transition-state theory on r2SCAN+rVV10 gives the reaction Si-H + NH3 → Si-NH2 + H2 of one molecule with one Si-H bond in silicon-rich hydrogenated amorphous silicon nitride (SiN:H) with 13% H (modelled as Si52N56H16) (at one 1.48 Å bond picked for a low transition state, with the attacked Si bonded to 1 H and 3 N, and the leaving H to 1 Si) (remark: not checked against measurements; the glass is a bond-switching model; other bonds change too; includes the molecule's move from another atom, where it may react more easily; rough, as the saddle's unstable mode wasn't resolved; a higher saddle may lie on the way; no tunnelling or back reaction) a log10 of the prefactor in s⁻¹ (including the zero-point term, 25 °C) of 14.6, a log10 of the rate constant in s⁻¹ (once the molecule is beside the bond, 400 °C) of 3.1, a log10 of the prefactor in s⁻¹ (including the zero-point term, 400 °C) of 13.3, a log10 of the rate constant in s⁻¹ (once the molecule is beside the bond, 900 °C) of 7.1 and a log10 of the prefactor in s⁻¹ (including the zero-point term, 900 °C) of 12.9.
HSE06 predicts that Cr on Sn's site in rutile SnO2 (P42/mnm) (charge +1, spin 1/2, about D2h symmetry, nucleus: Cr with 6 O at 1.89 to 1.90 Å, part of the defect and with the most spin) (remark: transition-metal guests' couplings missed their lab check; the ground state is unsure; the orbital term is left out, and may be large) has a principal ⁵³Cr hyperfine value (smallest in size) of 0.34 MHz, a principal ⁵³Cr hyperfine value (middle in size) of 11.1 MHz, a principal ⁵³Cr hyperfine value (largest in size) of 80.6 MHz and a core-polarization part of the isotropic ⁵³Cr hyperfine coupling of 76.9 MHz.
HSE06 on r2SCAN geometries gives an O atom (bonded to 3 Ga; 3.62 Å from the defect) at an O vacancy (charge 0; the missing O was bonded to 3 Ga; nearest metals Ga at 1.4 Å, Ga at 1.7 Å, Ga at 2.3 Å, Ga at 3.3 Å and Ga at 3.4 Å) in amorphous Ga2O3 (remark: such values missed their lab check; a learned potential made the glass; includes a lasting rearrangement of the glass) a quadrupole coupling C_Q of ¹⁷O of 5.80 MHz.
PBEsol ΔSCF on r2SCAN+rVV10 geometries gives an N atom (in C2H6N; bonded to 2 C, and to 2 Mo of the surface) of reacted ZrCp(NMe2)3 (split into C9H17N2Zr (on Mo and O) and C2H6N (on Mo)) on Mo(110), with half a layer of O in threefold hollows (2×1) (coverage 0.89 per nm²) (remark: not checked against measurements; other products may be lower) a core-level N 1s binding-energy shift (relative to N bonded to 2 C and Zr in gaseous ZrCp(NMe2)3, a mean over 3 such atoms, after adding the adsorbate-free surface's work function) of 0.66 eV.
ωB97X-D3(BJ) gives the transition state of the gas-phase ligand exchange GeH4 + BCl3 → GeH3Cl + BHCl2 (singlet path) a magnitude of the imaginary frequency of 311 cm-1, a Ge-B distance (additional bond between the two reactants) of 2.65 Å, a Ge-B Mayer bond order (additional bond between the two reactants) of 0.15 and a total Hirshfeld charge on the first reactant's atoms of 0.27 e.
LDA gives a bilayer of GaSe-type Ga2SeTe (Se-Ga-Ga-Te from the bottom) in AbbA BccB stacking (sites lettered from the bottom, anions in capitals) (remark: not checked against measurements) a valence band maximum relative to the vacuum above of -4.992 eV and a conduction band minimum relative to the vacuum above of -4.043 eV.
PBEsol on HSE06 geometries predicts that W on In's site next to a vacancy of In in bixbyite In2O3 (Ia-3) (charge +1, spin 1/2, on the In site with 6 O at a mean 2.18 Å and the In site with 6 O at a mean 2.19 Å, about C1 symmetry, nucleus: In with 6 O at 2.11 to 2.22 Å, 2.16 Å from the atom with the most spin) (remark: this charge is never the stable one; the isotropic part lacks core polarization) has an isotropic ¹¹⁵In hyperfine coupling a of -131 MHz and an axial ¹¹⁵In hyperfine coupling b (A∥ = a + 2b) of -1.61 MHz.
HSE06 on r2SCAN+rVV10 geometries predicts that a 6-layer stack of WS2 in AbA CaC AbA BcB CaC AbA stacking (sites lettered from the bottom, anions in capitals) (remark: not checked against measurements) has a share of the conduction band minimum on layer 5 from the bottom of 0.00 % and a share of the conduction band minimum on layer 6 from the bottom of 0.00 %.